{"compound": "HfSbTi", "space_group": "No. 139", "method": "HSE03", "theoretical bandgap [eV]": 0.00}